Simulation summary

When a Br atom occupying a F lattice site (Br_F) (3-fold site) in beta-barium hexafluorozirconate (site fraction 1/24) is calculated with PBEsol (remark: doubtful: a label or description may not fit the structure that was computed), the ⟨d_NN⟩ at the dopant site is 2.793 Å.